Computed values

| Compound | System | Method | Remark | Lowest segregation energy relative to the same kind of site in bulk Al3Sc (negative if bound) [eV] |
|---|---|---|---|---|
| Mo on the Al site at the Σ11 (113)[1-10] symmetric tilt GB in L1_2 Al3Sc | solute coverage 0.9 atoms/nm² | DFT-PBEsol | not checked against measurements | -0.08 |